Simulation summary

According to HSE06 on r²SCAN geometries, a metal with a share of the trapped electrons at interstitial H (charge -1; with two electrons trapped on metals) in In-Ga-Zn oxide (amorphous, 1:1:2 metal atomic ratio) (remark: such values missed their lab check, which had only other elements; a learned potential made the glass; most sites may ionize in a larger cell; some sites aren't minima in HSE06; most sites include a lasting rearrangement of the glass; most sites are probably less stable than at charge +1) has a size of the quadrupole coupling C_Q of ¹¹⁵In (mean over 29 sites where that is In) of 300 MHz, a size of the quadrupole coupling C_Q of ¹¹⁵In (lowest of 29 sites where that is In) of 93 MHz, a size of the quadrupole coupling C_Q of ¹¹⁵In (highest of 29 sites where that is In) of 438 MHz, a scatter (1σ) of the size of the quadrupole coupling C_Q of ¹¹⁵In (over 29 sites where that is In) of 101 MHz, a size of the quadrupole coupling C_Q of ¹¹⁵In (mean over the 9 sites where it's bonded to 3 O) of 332 MHz and a size of the quadrupole coupling C_Q of ¹¹⁵In (mean over the 14 sites where it's bonded to 4 O) of 308 MHz.
According to LAK on r²SCAN geometries, the nearest metal to an H on metal at an O vacancy holding two H (charge 0) in low-density amorphous InGaZnO4 (4.75 g/cm³) (remark: such values missed their lab check, which had only other elements; a learned potential made the glass; some sites include a lasting rearrangement of the glass) has a size of the quadrupole coupling C_Q of ¹¹⁵In (mean over 6 sites where that is In) of 278 MHz, a size of the quadrupole coupling C_Q of ¹¹⁵In (lowest of 6 sites where that is In) of 93 MHz, a size of the quadrupole coupling C_Q of ¹¹⁵In (highest of 6 sites where that is In) of 467 MHz and a scatter (1σ) of the size of the quadrupole coupling C_Q of ¹¹⁵In (over 6 sites where that is In) of 150 MHz.
According to HSE06 on r²SCAN geometries, the metal atom (of those within 4 Å) whose 1s level changes most at interstitial H (charge +1) in In-Ga-Zn oxide (amorphous, 1:3:2 metal atomic ratio) (remark: such values missed their lab check, which had only other elements; a learned potential made the glass; some sites include a lasting rearrangement of the glass) has a size of the quadrupole coupling C_Q of ¹¹⁵In (mean over 5 sites where that is In) of 230 MHz, a size of the quadrupole coupling C_Q of ¹¹⁵In (lowest of 5 sites where that is In) of 118 MHz, a size of the quadrupole coupling C_Q of ¹¹⁵In (highest of 5 sites where that is In) of 304 MHz and a scatter (1σ) of the size of the quadrupole coupling C_Q of ¹¹⁵In (over 5 sites where that is In) of 80 MHz.
According to HSE06 on r²SCAN geometries, a metal with a share of the trapped electrons at an O vacancy holding one H (charge -1; with two electrons trapped on metals) in In-Ga-Zn oxide (amorphous, 1:2:1 metal atomic ratio) (remark: such values missed their lab check, which had only other elements; a learned potential made the glass; some sites may ionize in a larger cell; some sites aren't minima in HSE06; some sites include a lasting rearrangement of the glass; most sites are probably less stable than at charge +1) has a size of the quadrupole coupling C_Q of ¹¹⁵In (mean over 22 sites where that is In) of 330 MHz, a size of the quadrupole coupling C_Q of ¹¹⁵In (lowest of 22 sites where that is In) of 111 MHz, a size of the quadrupole coupling C_Q of ¹¹⁵In (highest of 22 sites where that is In) of 515 MHz, a scatter (1σ) of the size of the quadrupole coupling C_Q of ¹¹⁵In (over 22 sites where that is In) of 89 MHz, a size of the quadrupole coupling C_Q of ¹¹⁵In (mean over the 3 sites where it's bonded to 3 O) of 294 MHz and a size of the quadrupole coupling C_Q of ¹¹⁵In (mean over the 13 sites where it's bonded to 4 O) of 364 MHz.